First-principles data

compound  system  method  remark  Hill bulk modulus [GPa]  Hill shear modulus [GPa]
Gd,Ta-codoped polar orthorhombic ZrO2 (Pca2₁) with 12.5% Gd and 12.5% Ta on the cation sites  zero external stress, random alloy modelled by one Zr24Gd4Ta4O64 SQS  r2SCAN meta-GGA  not checked against measurements; uncertain, as one strain is very soft  164  92